We ran r2SCAN meta-GGA on GaAgCaSr [Amm2] and found that its Bader partial charge averaged over Sr sites is 1.29 e, its Bader partial charge averaged over Ca sites is 1.31 e, its Bader partial charge averaged over Ag sites is -1.34 e and its Bader partial charge averaged over Ga sites is -1.27 e.

When dihafnium sulfide (Hf2S) [P-3m1] is calculated with r2SCAN meta-GGA, the Bader partial charge averaged over Hf sites is 0.75 e and the Bader partial charge averaged over S sites is -1.50 e.